First-principles data

Compound & System & Method & Shortest bond from adsorbate Cl to surface Hf [Å] & Shortest bond from adsorbate Sn to surface O [Å] & Largest change in Sn–Cl bond distance upon adsorption [Å] \\
\hline
bare m-HfO2(-111) with adsorbed SnCl4 & 0.76 intact molecules per nm² & r2SCAN+rVV10 & 2.75 & 1.95 & 0.266 \\